DFT results

- Zr<sub>2</sub>S<sub>2</sub>SeTe in Pm: LDA (remark: doubtful: it includes the strain energy of another functional's geometry) E<sub>form</sub> -1.41 eV atom⁻¹